First-principles data

crystal  symmetry  system  method  remark  result
Rh5Fe  P4/mmm  at 5 GPa  PBEsol  not the ground state  magnetic moment 0.38 μB/atom
BiSr2SbO6  R-3, #148  -  B3PW91  -  calculated band gap 3.77 eV